Simulation summary

| compound | space group | case | theory | remark | result |
|---|---|---|---|---|---|
| TiMoSi | Ima2 | - | TPSS | - | D(E) averaged from about 0.2 eV below to about 0.2 eV above E_F 0.685 states/eV per atom |
| LaCuPdIn | R3m | in the unit cell of LaPtPdIn | mBEEF | - | D(E) averaged from about 0.2 eV below to about 0.2 eV above E_F 0.681 states/eV per atom; avg. Fermi velocity v_F 4.533 10⁵ m/s |
| Li₂AuSi | F4̄3m | in the unit cell of Li₂AuGe | HSE06 | - | D(E) averaged from about 0.2 eV below to about 0.2 eV above E_F 0.232 states/eV per atom; avg. Fermi velocity v_F 10.92 10⁵ m/s |
| ZrPtNi₄ | F4̄3m | under 5 GPa pressure | r2SCAN | - | D(E) averaged from about 0.2 eV below to about 0.2 eV above E_F 0.917 states/eV per atom |
| CaCu₂Sn | R3̄m | - | r2SCAN | - | D(E) averaged from about 0.2 eV below to about 0.2 eV above E_F 0.242 states/eV per atom; free-carrier plasma energy averaged over all directions 4.642 eV; Drude ħω_p (ab-plane component) 5.305 eV; bare c-axis plasma frequency ω_p,c 2.891 eV; direction-averaged resistivity scaling figure of merit (ρ_0λ) 20.01 10⁻¹⁶ Ω m²; ab-plane ρ × λ 16.10 10⁻¹⁶ Ω m² |
| WNi₃ | I4/mmm | - | optPBE-vdW | - | D(E) averaged from about 0.2 eV below to about 0.2 eV above E_F 0.731 states/eV per atom; avg. Fermi velocity v_F 3.005 10⁵ m/s |
| CaCu₂AlS₄ | I4̄2m | - | PBEsol | doubtful: the average over energy may be far from the value at the Fermi level itself, and can even change the other way | D(E) averaged from about 0.2 eV below to about 0.2 eV above E_F 0.352 states/eV per atom |
| Zr2PdAl3 | R-3m | +1.5% uniaxial strain along [1-100] | PBEsol | - | D(E) averaged from about 0.2 eV below to about 0.2 eV above E_F 0.994 states/eV per atom; strain energy E_s 2.332 meV/atom; applied uniaxial stress (σ > 0 for tension) 2.915 GPa |
| Mo₃Rh₂Pt | P4/mmm | - | PBEsol | - | D(E) averaged from about 0.2 eV below to about 0.2 eV above E_F 0.607 states/eV per atom; Voigt–Reuss–Hill shear modulus 164.9 GPa; Young's modulus E in the Hill approximation 418.1 GPa; C11 609.0 GPa; C12 85.21 GPa; C13 204.7 GPa |
| Mg₂AuN | R3m | - | HSE06 | - | D(E) averaged from about 0.2 eV below to about 0.2 eV above E_F 0.111 states/eV per atom |
| Zr₂SiN | R3̄m | in the unit cell of Zr₂AlN | MS0 | - | D(E) averaged from about 0.2 eV below to about 0.2 eV above E_F 0.435 states/eV per atom; avg. Fermi velocity v_F 6.054 10⁵ m/s |
| TiIr₂In | I4/mmm | in the unit cell of HfIr₂In | BLYP | - | D(E) averaged from about 0.2 eV below to about 0.2 eV above E_F 0.342 states/eV per atom; avg. Fermi velocity v_F 5.868 10⁵ m/s |
| Ti₂NbAl₅ | Pmmm | - | r2SCAN+rVV10 | - | D(E) averaged from about 0.2 eV below to about 0.2 eV above E_F 0.395 states/eV per atom |
| ordered Sn₀.₅Ge₀.₅ | P6₃mc | - | HSEsol | - | D(E) averaged from about 0.2 eV below to about 0.2 eV above E_F 0.009 states/eV per atom |
| AlB₃P₂Sb₂ | Cmm2 | under 3 GPa pressure | r2SCAN | - | D(E) averaged from about 0.2 eV below to about 0.2 eV above E_F 0.019 states/eV per atom |
| RhPdZnGa | P4mm | - | r2SCAN+D3(BJ)-ATM | - | D(E) averaged from about 0.2 eV below to about 0.2 eV above E_F 0.306 states/eV per atom; avg. Fermi velocity v_F 6.211 10⁵ m/s; free-carrier plasma energy averaged over all directions 5.508 eV; Drude ħω_p (ab-plane component) 5.847 eV; direction-averaged resistivity scaling figure of merit (ρ_0λ) 13.39 10⁻¹⁶ Ω m²; ab-plane ρ × λ 11.46 10⁻¹⁶ Ω m² |